Calculated properties

Compound & Symmetry & Case & Method & Result \\
\hline
orthorhombic FeSi2 & - & vanadium incorporated on the Fe sublattice (site 2 of 2), on 1 of 16 sublattice sites & MS-PBEl & net spin moment of the cell 0.998 μB; largest spin moment on one atom 0.388 μB \\
AuScCaTe3 & P2_1/m, #11 & - & HISS & computed band gap 0.5 eV \\